Relaxed structures from a DFT study of AlH3(N(CH3)3) adsorbed on Al/Co-terminated CoAl(110) precovered with 3.3 PF3 per nm²

They can include metastable forms and reference structures, such as a clean host or a free molecule. Learned potentials proposed many of the starting structures, and made any amorphous part.

A slab (Al33C3Co32F9H12NP3), relaxed in rev-vdW-DF2 with the first 32 atoms held:
93
Lattice="9.8332 0 0 -3.2777 9.2708 0 0 0 25" pbc="T T F"
Al 0 0 6
Co 2.458 0 6
Al 4.917 0 6
Co 7.375 0 6
Co -0.819 2.318 6
Al 1.639 2.318 6
Co 4.097 2.318 6
Al 6.555 2.318 6
Al -1.639 4.635 6
Co 0.819 4.635 6
Al 3.278 4.635 6
Co 5.736 4.635 6
Co -2.458 6.953 6
Al 0 6.953 6
Co 2.458 6.953 6
Al 4.917 6.953 6
Co 0.819 1.159 8.007
Al 3.278 1.159 8.007
Co 5.736 1.159 8.007
Al 8.194 1.159 8.007
Al 0 3.477 8.007
Co 2.458 3.477 8.007
Al 4.917 3.477 8.007
Co 7.375 3.477 8.007
Co -0.819 5.794 8.007
Al 1.639 5.794 8.007
Co 4.097 5.794 8.007
Al 6.555 5.794 8.007
Al -1.639 8.112 8.007
Co 0.819 8.112 8.007
Al 3.278 8.112 8.007
Co 5.736 8.112 8.007
Al 0.004 0.001 9.987
Al 4.917 0.005 10.009
Al 1.636 2.314 10.002
Co 4.075 2.336 9.997
Al 6.552 2.318 10
Co 8.995 2.327 10
Al -1.634 4.64 10.011
Co 0.844 4.624 10.005
Al 3.278 4.638 10.038
Co 5.739 4.633 10.03
Al 0.005 6.947 10.012
Co 2.464 6.96 10.049
Al 4.918 6.952 10.031
Co 7.363 6.961 9.988
Co -0.802 9.254 10
Co 4.103 9.252 10.007
Co 0.818 1.144 11.9
Co 5.739 1.194 11.905
Co -0.795 5.792 11.924
Al 8.195 1.13 12.011
Al 3.289 1.159 11.999
Al -0.013 3.483 12.01
Al 4.911 3.466 12.05
Al 6.613 5.784 12.036
Al -1.631 8.088 12.035
Co 5.818 8.122 12.035
Co 2.421 3.432 12.127
Co 7.382 3.451 12.113
Al 1.644 5.794 12.06
Co 4.137 5.772 12.075
Co 0.793 8.13 12.111
Al 3.219 8.173 12.109
H 5.913 8.697 13.463
H 3.987 5.581 13.622
Al 4.784 7.185 13.884
H 3.416 8.143 13.992
P 2.236 3.183 14.141
P 7.412 3.332 14.123
P 0.71 8.273 14.131
F 1.218 2.133 14.802
F 7.676 1.95 14.903
F -0.697 8.538 14.882
F 4.764 0.122 14.971
F 3.484 2.755 15.048
F 6.141 3.733 15.032
F -1.377 4.169 15.011
F 1.806 4.401 15.087
F 1.13 7.066 15.098
H -2.562 7.529 15.624
H 6.828 5.801 15.768
N 5.193 7.16 15.845
H 5.597 9.247 15.886
H 4.494 5.173 16.145
C 6.614 6.811 16.126
H 3.887 8.811 16.178
H 3.24 6.443 16.287
C 4.928 8.529 16.377
C 4.282 6.184 16.512
H 6.79 6.853 17.214
H 5.12 8.534 17.462
H 4.446 6.222 17.602

A slab (Al33C3Co32F9H12NP3), relaxed in rev-vdW-DF2 with the first 32 atoms held:
93
Lattice="9.8332 0 0 -3.2777 9.2708 0 0 0 25" pbc="T T F"
Al 0 0 6
Co 2.458 0 6
Al 4.917 0 6
Co 7.375 0 6
Co -0.819 2.318 6
Al 1.639 2.318 6
Co 4.097 2.318 6
Al 6.555 2.318 6
Al -1.639 4.635 6
Co 0.819 4.635 6
Al 3.278 4.635 6
Co 5.736 4.635 6
Co -2.458 6.953 6
Al 0 6.953 6
Co 2.458 6.953 6
Al 4.917 6.953 6
Co 0.819 1.159 8.007
Al 3.278 1.159 8.007
Co 5.736 1.159 8.007
Al 8.194 1.159 8.007
Al 0 3.477 8.007
Co 2.458 3.477 8.007
Al 4.917 3.477 8.007
Co 7.375 3.477 8.007
Co -0.819 5.794 8.007
Al 1.639 5.794 8.007
Co 4.097 5.794 8.007
Al 6.555 5.794 8.007
Al -1.639 8.112 8.007
Co 0.819 8.112 8.007
Al 3.278 8.112 8.007
Co 5.736 8.112 8.007
Al 0.003 0 9.988
Al 4.917 0.005 10.009
Al 1.635 2.314 10.002
Co 4.075 2.336 9.997
Al 6.552 2.319 10
Co 8.995 2.327 10
Al -1.635 4.64 10.011
Co 0.843 4.623 10.004
Al 3.277 4.638 10.038
Co 5.738 4.633 10.031
Al 0.004 6.947 10.011
Co 2.464 6.96 10.049
Al 4.917 6.952 10.031
Co 7.363 6.961 9.989
Co -0.802 9.254 10
Co 4.103 9.252 10.007
Co 0.818 1.144 11.901
Co 5.739 1.195 11.905
Co -0.796 5.792 11.924
Al 8.195 1.129 12.012
Al 3.289 1.158 11.999
Al -0.012 3.482 12.01
Al 6.611 5.783 12.037
Al -1.632 8.088 12.035
Co 5.816 8.121 12.038
Co 2.421 3.43 12.126
Al 4.911 3.466 12.05
Co 7.382 3.452 12.113
Al 1.643 5.793 12.058
Co 4.136 5.771 12.075
Co 0.791 8.129 12.11
Al 3.217 8.174 12.108
H 5.916 8.685 13.472
H 3.971 5.583 13.619
Al 4.776 7.184 13.885
H 3.41 8.148 13.986
P 2.234 3.179 14.139
P 7.419 3.337 14.124
P 0.707 8.264 14.13
F 1.234 2.111 14.799
F 7.687 1.957 14.906
F -0.703 8.505 14.882
F 4.746 0.123 14.972
F 3.488 2.773 15.049
F 6.151 3.74 15.035
F -1.369 4.178 15.007
F 1.781 4.388 15.084
F 1.147 7.061 15.095
H -2.607 7.596 15.668
H 6.847 5.849 15.751
N 5.161 7.144 15.851
H 5.49 9.243 15.924
H 4.522 5.131 16.119
C 6.59 6.838 16.139
H 3.797 8.743 16.203
H 3.228 6.359 16.265
C 4.846 8.495 16.402
C 4.276 6.13 16.496
H 6.752 6.851 17.229
H 5.034 8.49 17.488
H 4.429 6.159 17.588

A slab (Al33C3Co32F9H12NP3), relaxed in rev-vdW-DF2 with the first 32 atoms held:
93
Lattice="9.8332 0 0 -3.2777 9.2708 0 0 0 25" pbc="T T F"
Al 0 0 6
Co 2.458 0 6
Al 4.917 0 6
Co 7.375 0 6
Co -0.819 2.318 6
Al 1.639 2.318 6
Co 4.097 2.318 6
Al 6.555 2.318 6
Al -1.639 4.635 6
Co 0.819 4.635 6
Al 3.278 4.635 6
Co 5.736 4.635 6
Co -2.458 6.953 6
Al 0 6.953 6
Co 2.458 6.953 6
Al 4.917 6.953 6
Co 0.819 1.159 8.007
Al 3.278 1.159 8.007
Co 5.736 1.159 8.007
Al 8.194 1.159 8.007
Al 0 3.477 8.007
Co 2.458 3.477 8.007
Al 4.917 3.477 8.007
Co 7.375 3.477 8.007
Co -0.819 5.794 8.007
Al 1.639 5.794 8.007
Co 4.097 5.794 8.007
Al 6.555 5.794 8.007
Al -1.639 8.112 8.007
Co 0.819 8.112 8.007
Al 3.278 8.112 8.007
Co 5.736 8.112 8.007
Co 2.433 0.012 10
Co -0.797 2.297 10.005
Al 1.643 2.317 10.004
Co 4.119 2.306 9.999
Al 6.565 2.318 10.006
Co 0.805 4.649 9.999
Al 3.278 4.632 9.984
Co 5.726 4.647 9.987
Al 8.193 4.63 10.011
Co -2.457 6.951 10.035
Al -0.003 6.955 10
Co 2.478 6.955 10.005
Al 4.917 6.956 10.031
Al 1.633 9.269 10.012
Co 4.092 9.265 10.049
Al 6.553 9.266 10.042
Co 2.47 3.48 11.899
Co 7.388 3.456 11.918
Co 0.781 8.093 11.908
Al 3.292 1.141 12.009
Al -0.002 3.482 12.008
Al 4.935 3.486 12.021
Co 4.112 5.72 12.027
Al 6.582 5.747 12.044
Al 1.669 5.804 12.006
Co 0.856 1.195 12.135
Co 5.725 1.201 12.104
Al 8.208 1.153 12.053
Co -0.794 5.79 12.113
Al -1.637 8.114 12.06
Co 5.75 8.079 12.09
Al 3.182 8.158 12.11
H 3.582 5.415 13.439
H 5.857 8.279 13.644
Al 4.606 7.001 13.894
H 3.219 7.94 14.017
P 5.688 1.353 14.122
P 1.018 1.458 14.15
P -0.585 5.735 14.117
F 2.212 2.291 14.824
F 0.833 5.409 14.82
F 5.217 2.715 14.858
F 4.788 0.407 15.047
F 7.012 1.201 15.017
F -0.135 2.165 15.004
F -1.395 4.698 15.028
F 1.153 0.206 15.143
F -0.885 7.001 15.057
H 6.007 4.917 15.558
H 3.547 4.869 15.751
H 6.869 6.45 15.916
N 4.763 6.614 15.852
H 2.658 6.398 16.032
C 5.994 5.838 16.153
C 3.566 5.833 16.276
H 5.659 8.499 16.27
H 3.875 8.462 16.408
C 4.798 7.904 16.601
H 6.014 5.577 17.224
H 3.616 5.658 17.362
H 4.889 7.692 17.678

A slab (Al33C3Co32F9H12NP3), relaxed in rev-vdW-DF2 with the first 32 atoms held:
93
Lattice="9.8332 0 0 -3.2777 9.2708 0 0 0 25" pbc="T T F"
Al 0 0 6
Co 2.458 0 6
Al 4.917 0 6
Co 7.375 0 6
Co -0.819 2.318 6
Al 1.639 2.318 6
Co 4.097 2.318 6
Al 6.555 2.318 6
Al -1.639 4.635 6
Co 0.819 4.635 6
Al 3.278 4.635 6
Co 5.736 4.635 6
Co -2.458 6.953 6
Al 0 6.953 6
Co 2.458 6.953 6
Al 4.917 6.953 6
Co 0.819 1.159 8.007
Al 3.278 1.159 8.007
Co 5.736 1.159 8.007
Al 8.194 1.159 8.007
Al 0 3.477 8.007
Co 2.458 3.477 8.007
Al 4.917 3.477 8.007
Co 7.375 3.477 8.007
Co -0.819 5.794 8.007
Al 1.639 5.794 8.007
Co 4.097 5.794 8.007
Al 6.555 5.794 8.007
Al -1.639 8.112 8.007
Co 0.819 8.112 8.007
Al 3.278 8.112 8.007
Co 5.736 8.112 8.007
Al 0.004 -0.001 10.024
Co 2.458 0.003 10.03
Al 4.919 0.005 10.012
Co -0.813 2.316 10.034
Al 1.645 2.322 10.003
Co 4.097 2.32 9.969
Al 6.561 2.313 9.997
Al -1.637 4.639 10.012
Co 0.823 4.635 9.973
Al 3.276 4.633 9.997
Co 5.739 4.629 10.026
Al -0.007 6.95 10.002
Co 2.456 6.963 10.041
Al 4.914 6.951 10.029
Co 7.357 6.961 9.999
Co 4.109 9.251 10.015
Co 5.754 1.197 11.912
Co 2.462 3.469 11.922
Co -0.804 5.8 11.926
Al 8.217 1.117 12.031
Al 3.334 1.164 12.021
Al -0.005 3.522 12.026
Al 4.899 3.459 12.039
Co 4.116 5.737 12.044
Al 1.647 5.768 12.028
Al 6.599 5.76 12.047
Al -1.655 8.106 12.039
Co 0.865 1.209 12.105
Co 7.377 3.434 12.1
Co 0.771 8.096 12.086
Co 5.784 8.084 12.058
Al 3.202 8.176 12.105
H 3.643 5.496 13.494
H 5.856 8.396 13.577
Al 4.667 7.062 13.884
H 3.339 8.085 13.951
P 1.13 1.589 14.086
P 7.235 3.226 14.097
P 0.653 7.913 14.095
F 2.576 1.606 14.79
F 0.656 2.957 14.789
F 7.66 1.88 14.874
F 5.831 3.364 14.891
F 1.229 6.619 14.879
F -0.764 7.866 14.865
F 8.021 4.198 15.103
F 1.301 8.963 15.113
F 0.469 0.652 15.217
H 6.73 5.825 15.759
N 4.901 6.91 15.872
H 6.909 7.6 15.865
H 4.473 4.827 15.965
H 3.051 5.901 16.148
H 4.962 9.028 16.091
C 6.34 6.736 16.221
H 3.341 8.301 16.29
C 4.109 5.763 16.403
C 4.409 8.175 16.499
H 6.44 6.655 17.316
H 4.221 5.725 17.498
H 4.575 8.117 17.587

A slab (Al33C3Co32F9H12NP3), relaxed in rev-vdW-DF2 with the first 32 atoms held:
93
Lattice="9.8332 0 0 -3.2777 9.2708 0 0 0 25" pbc="T T F"
Al 0 0 6
Co 2.458 0 6
Al 4.917 0 6
Co 7.375 0 6
Co -0.819 2.318 6
Al 1.639 2.318 6
Co 4.097 2.318 6
Al 6.555 2.318 6
Al -1.639 4.635 6
Co 0.819 4.635 6
Al 3.278 4.635 6
Co 5.736 4.635 6
Co -2.458 6.953 6
Al 0 6.953 6
Co 2.458 6.953 6
Al 4.917 6.953 6
Co 0.819 1.159 8.007
Al 3.278 1.159 8.007
Co 5.736 1.159 8.007
Al 8.194 1.159 8.007
Al 0 3.477 8.007
Co 2.458 3.477 8.007
Al 4.917 3.477 8.007
Co 7.375 3.477 8.007
Co -0.819 5.794 8.007
Al 1.639 5.794 8.007
Co 4.097 5.794 8.007
Al 6.555 5.794 8.007
Al -1.639 8.112 8.007
Co 0.819 8.112 8.007
Al 3.278 8.112 8.007
Co 5.736 8.112 8.007
Co 2.433 0.013 10
Co -0.797 2.298 10.005
Al 1.643 2.317 10.005
Co 4.119 2.305 9.999
Al 6.565 2.317 10.006
Co 0.805 4.649 9.999
Al 3.278 4.631 9.983
Co 5.727 4.647 9.987
Al 8.193 4.63 10.011
Co -2.457 6.951 10.034
Al -0.003 6.955 10
Co 2.477 6.955 10.005
Al 4.917 6.955 10.031
Al 1.633 9.268 10.012
Co 4.092 9.265 10.049
Al 6.553 9.266 10.042
Co 2.47 3.479 11.9
Co 7.388 3.455 11.919
Co 0.781 8.093 11.908
Al 3.295 1.141 12.011
Al -0.002 3.483 12.011
Al 4.936 3.485 12.022
Co 4.113 5.717 12.024
Al 6.583 5.746 12.045
Al 1.67 5.803 12.005
Co 0.857 1.194 12.136
Co 5.727 1.201 12.104
Al 8.21 1.152 12.052
Co -0.793 5.793 12.112
Al -1.638 8.115 12.058
Co 5.749 8.077 12.088
Al 3.182 8.158 12.111
H 3.55 5.418 13.424
H 5.848 8.28 13.641
Al 4.605 6.995 13.893
H 3.217 7.933 14.015
P 5.708 1.354 14.122
P 1.02 1.465 14.149
P -0.578 5.76 14.115
F 2.256 2.234 14.825
F 0.842 5.448 14.818
F 5.245 2.716 14.863
F 7.042 1.201 15.004
F -0.095 2.242 14.992
F -1.382 4.729 15.039
F -0.884 7.035 15.043
F 4.817 0.409 15.057
F 1.082 0.214 15.154
H 6.024 4.92 15.543
H 3.561 4.85 15.744
N 4.766 6.603 15.85
H 6.873 6.459 15.908
H 2.664 6.371 16.04
C 6.004 5.837 16.143
C 3.577 5.811 16.275
H 5.648 8.493 16.27
H 3.864 8.441 16.414
C 4.792 7.89 16.602
H 6.03 5.57 17.213
H 3.634 5.63 17.36
H 4.889 7.676 17.679

A slab (Al32Co32F9P3), relaxed in rev-vdW-DF2 with the first 32 atoms held:
76
Lattice="9.8332 0 0 -3.2777 9.2708 0 0 0 25" pbc="T T F"
Al 0 0 6
Co 2.458 0 6
Al 4.917 0 6
Co 7.375 0 6
Co -0.819 2.318 6
Al 1.639 2.318 6
Co 4.097 2.318 6
Al 6.555 2.318 6
Al -1.639 4.635 6
Co 0.819 4.635 6
Al 3.278 4.635 6
Co 5.736 4.635 6
Co -2.458 6.953 6
Al 0 6.953 6
Co 2.458 6.953 6
Al 4.917 6.953 6
Co 0.819 1.159 8.007
Al 3.278 1.159 8.007
Co 5.736 1.159 8.007
Al 8.194 1.159 8.007
Al 0 3.477 8.007
Co 2.458 3.477 8.007
Al 4.917 3.477 8.007
Co 7.375 3.477 8.007
Co -0.819 5.794 8.007
Al 1.639 5.794 8.007
Co 4.097 5.794 8.007
Al 6.555 5.794 8.007
Al -1.639 8.112 8.007
Co 0.819 8.112 8.007
Al 3.278 8.112 8.007
Co 5.736 8.112 8.007
Al 4.919 0 10.024
Co 7.371 0.003 9.985
Al 1.635 2.313 10.02
Co 4.081 2.33 10.008
Al 6.555 2.314 10.024
Co 8.993 2.329 10.007
Al -1.64 4.638 10.025
Co 0.836 4.625 10.008
Al 3.28 4.639 10.022
Co 5.757 4.624 10.006
Co -2.454 6.951 9.986
Al -0.004 6.952 10.025
Co 2.44 6.969 10.006
Al 4.919 6.956 10.003
Co -0.802 9.256 10.006
Al 6.553 9.267 10.002
Co 0.801 1.133 11.914
Co 5.732 1.155 11.935
Co -0.822 5.79 11.935
Co 4.111 5.815 11.916
Co 5.736 8.112 11.938
Al 3.263 1.158 12.047
Al 0.003 3.463 12.047
Al 4.919 3.491 12.049
Al 1.651 5.802 12.05
Al 8.204 1.131 12.1
Co 2.455 3.473 12.117
Co 7.372 3.474 12.116
Al 6.543 5.825 12.1
Al -1.669 8.112 12.101
Co 0.818 8.11 12.117
Al 3.311 8.111 12.099
P 2.478 3.509 14.165
P 7.396 3.495 14.162
P 0.837 8.146 14.162
F 3.751 0.213 14.942
F -1.053 3.557 14.946
F 6.777 2.296 14.992
F 1.718 2.41 15.01
F 3.857 3.422 14.952
F 6.689 4.665 14.972
F 1.907 4.769 14.95
F -0.111 7.19 14.999
F 2.17 7.836 14.97
